Within PBEsol+D3, willemite-II Si3N4 (I-43d) is found to have an energy relative to the P63/m phase of 57.90 meV atom⁻¹.